Al2F7 (space group R3m, rhombohedral), (10-11) slab
functional: DFT-r2SCAN
remark: may be polar
surface energy: 0.8 J m⁻²